Compound  System  Functional  Mo-Br bond length within the adsorbate [Å]
MoBr4 on Si-terminated Mo3Si(110) with 7.4 Br atoms per nm² preadsorbed  surface cell area 1.35 nm²  rev-vdW-DF2  2.38